{"compound": "Ga2HgBa2O6", "space_group": "R-3m", "method": "PBEsol", "E_f [eV per atom]": -1.77}
{"compound": "CsCl-type TlCa", "system": "+3.38% shear deformation between [001] and [110]", "method": "PBE", "remark": "without LO-TO splitting", "highest optical phonon frequency at Γ [1/cm]": 133}
{"compound": "Cd2SSe", "space_group": "P4/mmm", "system": "-1.6% uniaxial strain along [001]", "method": "PBEsol+D3", "remark": "without LO-TO splitting", "highest optical phonon frequency at Γ [1/cm]": 243}
{"compound": "epsilon-V2LiO5", "method": "PBEsol", "max. atomic spin moment ms [Bohr magnetons]": 0.495}
{"compound": "V4BiLiO12", "space_group": "P-1", "system": "under 5 GPa pressure", "method": "LDA+U", "remark": "doubtful", "electron effective mass [mₑ]": 2.22}
{"compound": "AlSe", "system": "sheet, on the lattice of GaSe", "method": "r2SCAN+SOC", "electron effective mass [mₑ]": 0.49}
{"compound": "SnMnCu2O4", "space_group": "I-42m", "method": "PBE+U", "remark": "doubtful", "mean density of states in a window of roughly ±0.2 eV centred on EF [states/eV per atom]": 0.159, "spin polarization near the Fermi level [%]": 62.06}
{"compound": "Cu5Ni5La2", "space_group": "Amm2", "system": "-3% isotropic strain within the (001) plane", "method": "PET-OMat-S (machine-learned potential)", "strain-induced change in total energy [meV/atom]": 15.98, "avg. in-plane stress (+ = tension) [GPa]": -5.954}